Calculated properties

## intermetallic Ta$_4$NbMo$_7$ [I4/mmm]
DFT-r2SCAN results
remark: doubtful
energy of mixing from TaMo2 and TaNb2 in the P4/mmm structure: -33.78 meV/atom

## intermetallic TaNbMo [I4/mmm]
WC results
remark: doubtful: it includes the strain energy of another functional's geometry
energy of mixing from TaMo2 and TaNb2 in the P4/mmm structure: 9.709 meV/atom